Calculated properties

Calculations on W4SSe7 in Pm (-0.5% biaxial strain in the (001) plane) with PBE+D3(BJ) yield a hole effective mass (harmonic mean over directions) of 0.847 m_e, an energy difference ΔE with respect to the unstrained lattice of 0.796 meV/atom and a mean in-plane stress σ∥ (positive = tensile) of -1.227 GPa.
Calculations on lutetium gallium aluminum sulfide (LuGa2AlS6) in R3 with DFT (r2SCAN) yield a ΔEf of -1.16 eV per atom.
Calculations on Ga6AsSb5 in Cm (-0.5% biaxial strain in the (001) plane) with DFT (r2SCAN) yield an energy difference ΔE with respect to the unstrained lattice of 0.608 meV/atom and a mean in-plane stress σ∥ (positive = tensile) of -0.633 GPa.
With DFT-PBE, we obtain for titanium platinum palladium silicide (Ti4Pt3PdSi8) in Pm a DOS within ~0.4 eV of EF of 0.572 states/eV per atom.
With DFT (LDA), we obtain for Fe3PdPt3Ni5 intermetallic in Pmmm (remark: doubtful: it includes the strain energy of another functional's geometry) a ΔEf of -0.07 eV per atom.
Calculations on SnSi3O8 in Cmmm with DFT-PBE (remark: doubtful: it includes the strain energy of another functional's geometry) yield a ΔEf of -2.26 eV per atom.
Calculations on GaAl3N4 in P3m1 (+1.6% uniaxial strain along [0001]) with LAK yield an energy difference ΔE with respect to the unstrained lattice of 3.155 meV/atom and a tension-positive uniaxial stress of 6.044 GPa.
With TPSS, we obtain for calcium strontium tin oxide (CaSrSn2O6) in P4/mmm (at 1.5 GPa) a me* of 0.22 m_e.
Calculations on HgPNI2 in Amm2 (at 2 GPa) with optB88-vdW yield an atomic volume of 28.8 Å³/atom.
With r²SCAN+D3(BJ), we obtain for VMo3Te2S6 in Pm a DOS within ~0.4 eV of EF of 0.345 states/eV per atom.
Calculations on KLaTi2O6 in P4/mmm (P4/mmm order with 67% unlike pairs) with DFT (r2SCAN) yield a relative energy vs. the P4/mmm ordering with 33% heteroatomic pairs of 18.97 meV/atom.
With DFT-PBE, we obtain for L10 CoPt in P4/mmm (spins alternating (001) planes) (remark: doubtful: it includes the strain energy of another functional's geometry) a total energy with respect to the ferromagnetically initialised solution of 35.60 meV per Co atom.